Computed values

r²SCAN run on SiC (F-43m, cubic), [100] tensile test at a constant confining pressure of 4 GPa, other stresses relaxed, stress and strain measured from the hydrostatically compressed state finished: distance between the Si-C neighbours that the load stretches most (at 0% tensile strain) = 1.875 Å, distance between the Si-C neighbours that the load stretches most (at 1% tensile strain) = 1.878 Å, distance between the Si-C neighbours that the load stretches most (at 2.5% tensile strain) = 1.883 Å, distance between the Si-C neighbours that the load stretches most (at 5% tensile strain) = 1.893 Å, distance between the Si-C neighbours that the load stretches most (at 7.5% tensile strain) = 1.904 Å, distance between the Si-C neighbours that the load stretches most (at 10% tensile strain) = 1.917 Å